First-principles data

crystal & functional & remark & result \\
\hline
amorphous Ta50Bi34Ti16 oxide & r2SCAN with HSE06's shift & a learned potential made the glass & calculated Tauc band gap 4.00 eV; refractive index (633 nm) 2.281 \\
Ta$_{0.5}$Ti$_{0.35}$Bi$_{0.15}$O$_{2.175}$ glass & r2SCAN+rVV10 & a learned potential made the glass & ρ 6.777 g/cm³; elastic modulus 94.1 GPa; average number of nearest neighbors per cation 5.72; mean nearest-neighbour bond distance 2.009 Å; formation energy -2.93 eV atom⁻¹ \\
La$_{0.71}$Ba$_{0.2}$Hf$_{0.09}$O$_{1.445}$ glass & r2SCAN+rVV10 & a learned potential made the glass & ρ 6.228 g/cm³; elastic modulus 68.5 GPa; average number of nearest neighbors per cation 6.20; mean nearest-neighbour bond distance 2.475 Å; formation energy -3.53 eV atom⁻¹ \\
amorphous Si61Ga39 oxide & r2SCAN with HSE06's shift & a learned potential made the glass & calculated Tauc band gap 4.70 eV; refractive index (633 nm) 1.574 \\
H$_{37}$N$_{23}$O$_{10}$Si$_{30}$ glass (2.432 g/cc) & r²SCAN & a learned potential made the glass & static k value 6.46 \\
As$_{18}$Ge$_{24}$S$_{58}$ glass & r2SCAN+D3 & a learned potential made the glass & formation energy -0.193 eV atom⁻¹ \\
Si$_{0.59}$B$_{0.24}$Zr$_{0.17}$O$_{1.88}$ glass & r2SCAN+rVV10 & a learned potential made the glass & ρ 2.627 g/cm³; elastic modulus 55.1 GPa; average number of nearest neighbors per cation 4.01; mean nearest-neighbour bond distance 1.674 Å; formation energy -2.97 eV atom⁻¹ \\
Hf$_{0.88}$Lu$_{0.12}$O$_x$N$_y$ glass (N/(N+O) = 0.5) & r2SCAN+rVV10 & a learned potential made the glass & ρ 10.03 g/cm³; elastic modulus 162 GPa; average number of nearest neighbors per cation 5.85; mean nearest-neighbour bond distance 2.153 Å; formation energy -2.71 eV atom⁻¹ \\